DFT results

Sn2Pb2SSe3 [Pm], 4 + 4 superlattice / rev-vdW-DF2 / average distance between Sn and its 3 nearest neighbours 2.814 Å / average distance between Pb and its 3 nearest neighbours 2.976 Å